We ran the study of doping limits (r²SCAN+rVV10, against HSE06's band edges) on AlGaS2 in R3m and found that its p-type doping limit relative to the valence band maximum is -0.05 eV, its n-type doping limit below the CBM is -0.25 eV and its min(n-type doping limit below CBM, p-type doping limit above VBM) is -0.25 eV. When ZnAg2SiTe4 in I-4 is calculated with HSE06, the calculated E_gap is 1.52 eV. We ran HSE06 on PtSnSbS4Cl3 in P-1 and found that its calculated minimum direct band gap is 2.50 eV. When the (111) surface plane of Sn3Ac in Pm-3m is calculated with r2SCAN, the work function φ is 3.49 eV. We ran r2SCAN on the (010) surface plane of BiRbO2 in C2/c and found that its IP is 3.85 eV. We ran r²SCAN+rVV10 on Sc3CsTe4 in R-3m and found that its average volume per atom is 30.0 Å^3/atom. When MgSi2B12 in Cmc2_1 is calculated with HSE06, the calculated minimum direct band gap is 2.86 eV. When In2CuLiS4 in I-4 is calculated with r²SCAN+rVV10, the bulk elastic modulus is 58 GPa.